Calculated properties

r2SCAN+rVV10 gives an isolated Mn adatom on Cu(100) under 3% biaxial tensile strain a distance to the nearest Cu atom (at the easiest hop's saddle) of 2.40 Å, a height above the clean surface's outermost atom (at the easiest hop's saddle) of 1.90 Å, a Bader charge (at the easiest hop's saddle) of 0.51 e and a magnitude of its Hirshfeld spin moment (at the easiest hop's saddle) of 4.99 μB.